Q: What does scalar-relativistic LDA give for an isolated pair of neutral Be and Re atoms (lowest electronic state found, spin-unrestricted) (remark: unlike r2SCAN's)?
A: The net number of unpaired spins (2 Å apart) is 3.

Task: estimate the PBE0-D3(BJ)//ωB97X-D3(BJ) result for the gas-phase ion-pair formation e⁻ + W(O)H2 → WH2⁺ (rearranged) + O⁻ + e⁻ (remark: not checked against measurements).
Answer: thermochemical threshold energy at 0 K 14.34 eV

Task: estimate the hybrid DFT (HSE06) result for C on O's site in HfZrO4 (Pc) (polar orthorhombic phase, Hf and Zr in alternate (001) planes, charge +1, spin 1/2, on the O site with 2 Hf and 2 Zr at a mean 2.19 Å, about C1 symmetry, nucleus: O with 1 C at 1.43 Å, 2 Zr at 2.14 to 2.17 Å and 2 Hf at 2.72 to 2.75 Å, 1.43 Å from the atom with the most spin) (remark: this charge is never the stable one).
Answer: net p spin on the atom (in its PAW sphere) 0.080 electrons

Task: estimate the DFT (r2SCAN) result for interstitial O in amorphous In-Ga-Zn oxide (In:Ga:Zn = 5:1:6) (at a site where it rests at charge 0 as a peroxide ion, with O bonded to Zn at 2.15 Å, In at 2.26 Å, Zn at 2.45 Å, and O bonded to Zn at 2.01 Å, In at 2.23 Å, Ga at 2.32 Å) (remark: a learned potential made the glass; not checked against measurements, and a related check on crystals missed; a single hole may be bound too weakly; one site in one model; includes a lasting rearrangement of the glass).
Answer: effective correlation energy U -0.37 eV